Calculated properties

Task: estimate the PBEsol result for Pb3TiZr2O9 (space group Cmmm).
Answer: formation energy from the elements -2.49 eV/atom

Q: What does optB86b-vdW give for NaKTaNbO6 (space group R3)?
A: The computed energy band gap is 2.34 eV.

Task: estimate the PBE+D3(BJ) result for MgZnCl4 (space group P2/m) (lattice parameters set to CdZnCl4 values).
Answer: static k value 7.9

Task: estimate the Stillinger-Weber (force field) result for Zn2SSe (space group Cm).
Answer: volume 21.4 A^3/atom